Calculated properties

orthorhombic NbMnO4 (Cmmm, no. 65)
functional: DFT (PBE)
remark: not the ground state; doubtful: the gap is so narrow that the bands may be inverted
directionally averaged hole effective mass (harmonic mean): 0.565 m₀